r2SCAN+rVV10 gives the (11-22) facet of AlB2-type zirconium diboride (P6/mmm) a workfunction of 3.81 eV. Experiment gives ZrB2 (P6/mmm) a work function of 3.74 eV (298 K).

r2SCAN gives the (110) surface of LiSc2Tc (Fm-3m) a workfunction of 3.70 eV.

r2SCAN+rVV10 predicts that the (1 1 0) facet of full-Heusler LiRhGa2 has a workfunction of 3.85 eV.

r2SCAN+rVV10 gives the (21-30) surface of OsB2 (P63/mmc) a workfunction of 5.35 eV.

r2SCAN predicts that the (2 2 1) facet of Sc-Au-Sn compound Sc2Au2Sn (P4/mbm) has a workfunction of 3.77 eV.

r2SCAN+rVV10 gives the (221) surface of Heusler Cu2HfAl (Fm-3m) a workfunction of 3.93 eV.

r2SCAN gives the (1 1 1) facet of ThMg2Si2 (thorium magnesium silicide) (P4/mmm) a workfunction of 3.84 eV.

r2SCAN+rVV10 predicts that the (100) surface of Pa3Al (I4/mmm) has a workfunction of 3.62 eV.

r2SCAN+rVV10 gives the (103) surface of ThCr2Si2-type SrCo2Si2 (I4/mmm) (no spin) a workfunction of 3.55 eV.

r2SCAN+rVV10 gives the (110) surface of LaOs4B4 (P42/n) (another cut) a workfunction of 3.36 eV.

r2SCAN predicts that the (001) surface of Ca2Ir2Zn (Immm) has a workfunction of 1.88 eV.

r2SCAN+rVV10 predicts that the (1 1 0) facet of orthorhombic ruthenium diboride has a workfunction of 5.39 eV.